Simulation summary

According to SevenNet-0 (machine-learned potential), SnGeSi4N8 [Pm] (+3% strain applied along the [001] axis) has an energy relative to the unstrained cell of 6.528 meV/atom and a uniaxial stress, positive in tension of 6.059 GPa.
At the r2SCAN meta-GGA level, InGaTe2 [I4/mcm] (+3.6% biaxial (001) strain at constant perpendicular cell length) shows an energy relative to the unstrained cell of 11.38 meV/atom and a mean in-plane stress, positive in tension of 1.574 GPa.
At the DFT (PBEsol) level, Cd4SSe2Te [Pm] (+1.5% biaxial strain parallel to (010)) shows an energy relative to the unstrained cell of 2.803 meV/atom and a mean in-plane stress, positive in tension of 1.071 GPa.
According to DFT (PBEsol), layered hexagonal aluminum nitride (+1.5% biaxial strain parallel to (10-10)) has an energy relative to the unstrained cell of 3.985 meV/atom and a mean in-plane stress, positive in tension of 4.537 GPa.
At the MEAM (force field) level, Co15Al4 [P4/mmm] (-3% biaxial (001) strain at constant perpendicular cell length) shows an energy relative to the unstrained cell of 32.08 meV/atom and a mean in-plane stress, positive in tension of -15.40 GPa.
At the SevenNet-l3i5 (machine-learned potential) level, strontium aluminum niobate (Sr2AlNbO6) [P4/mmm] (-1% biaxial strain parallel to (100)) shows an energy relative to the unstrained cell of 2.532 meV/atom and a mean in-plane stress, positive in tension of -3.293 GPa.
At the PET-OMAD-S (machine-learned potential) level, alpha-MoSi2 [I4/mmm] (+1.6% uniaxial strain along [110], other dimensions held) shows an energy relative to the unstrained cell of 4.167 meV/atom and a uniaxial stress, positive in tension of 6.195 GPa.
According to DFT (PBEsol), a sheet of HgGeTe2 (+1.2% biaxial strain in its plane) has an energy relative to the unstrained cell of 1.050 meV/atom and a mean in-plane stress, positive in tension of 0.302 N/m.
At the MACE-MPA-0+D3(BJ) (machine-learned potential) level, Hf2TiVO8 [Cm] (+3.6% biaxial strain parallel to (001)) shows an energy relative to the unstrained cell of 22.60 meV/atom and a mean in-plane stress, positive in tension of 6.657 GPa.
According to PET-OMat-S (machine-learned potential), Ni2Ag3Cu2Ga [Pmmm] (-3% biaxial (001) strain at constant perpendicular cell length) has an energy relative to the unstrained cell of 22.68 meV/atom and a mean in-plane stress, positive in tension of -9.319 GPa.
According to GFN1-xTB (tight binding), W3MoSe8 [Pmm2] (+2% biaxial strain parallel to (010)) has an energy relative to the unstrained cell of 8.826 meV/atom and a mean in-plane stress, positive in tension of 3.556 GPa.
According to GFN1-xTB (tight binding), zinc-blende boron phosphide [F-43m] (+0.8% biaxial strain parallel to (001)) has an energy relative to the unstrained cell of 1.605 meV/atom and a mean in-plane stress, positive in tension of 2.658 GPa.
At the PBE+D3(BJ) level, NbSSe [P3m1] (+0.8% biaxial strain parallel to (0001)) shows an energy relative to the unstrained cell of 1.374 meV/atom and a mean in-plane stress, positive in tension of 1.718 GPa.
At the PW91 level, ZrSnSi2O8 [Immm] (-4.5% biaxial strain parallel to (001)) (remark: doubtful: it includes the strain energy of another functional's geometry) shows an energy relative to the unstrained cell of 136.8 meV/atom.
At the DFT (PBE) level, beta-Ge3N4 [P63/m] (+3% biaxial strain in the (0001) plane) shows an energy relative to the unstrained cell of 26.64 meV/atom and a mean in-plane stress, positive in tension of 10.71 GPa.
At the PET-MAD-S 1.6 (machine-learned potential) level, dicobalt carbide (Co2C) [Pnnm] ([001]–[010] shear strain: +4.5%) shows an energy relative to the unstrained cell of 5.434 meV/atom and a shear stress of 4.349 GPa.
According to r2SCAN meta-GGA, hafnium nitride (HfN) [P63/mmc] (+1% biaxial (0001) strain at constant perpendicular cell length) (remark: doubtful: it includes the strain energy of another functional's geometry) has an energy relative to the unstrained cell of 3.422 meV/atom.
According to DFT (PBEsol), indium monotelluride (InTe) [I4/mcm] (+1% biaxial strain parallel to (001)) has an energy relative to the unstrained cell of 0.910 meV/atom and a mean in-plane stress, positive in tension of 0.468 GPa.
According to PW91, Ga4PAs3 [Pc] (+3% biaxial (010) strain at constant perpendicular cell length) has an energy relative to the unstrained cell of 19.44 meV/atom and a mean in-plane stress, positive in tension of 4.173 GPa.
According to r²SCAN+rVV10, W2MoSi6 [C222] (-0.5% strain applied along the [001] axis) has an energy relative to the unstrained cell of 0.398 meV/atom and a uniaxial stress, positive in tension of -1.932 GPa.
According to GFN1-xTB (tight binding), CoPtNi2Si4 [Pm] (+0.8% strain applied along the [100] axis) (remark: doubtful: it relaxed to a cell whose proportions differ from the given one's by over 8%) has an energy relative to the unstrained cell of 0.237 meV/atom and a uniaxial stress, positive in tension of 0.868 GPa.
At the PET-OMat-S (machine-learned potential) level, scandium aluminate (ScAlO3) [C2/m] (+0.75% biaxial strain parallel to (001)) shows an energy relative to the unstrained cell of 1.196 meV/atom and a mean in-plane stress, positive in tension of 2.406 GPa.
According to CHGNet 0.3.0 (machine-learned potential), Be12Ta [I4/mmm] (+3% biaxial strain parallel to (100)) has an energy relative to the unstrained cell of 8.406 meV/atom and a mean in-plane stress, positive in tension of 5.062 GPa.
According to DFT (PBEsol), rock-salt tin telluride [Fm-3m] (+2% biaxial (110) strain at constant perpendicular cell length) has an energy relative to the unstrained cell of 7.736 meV/atom and a mean in-plane stress, positive in tension of 2.024 GPa.